DFT results

r²SCAN run on Y3Mg3PdCuGa (P-6) finished: formation energy from the elements = -0.49 eV per atom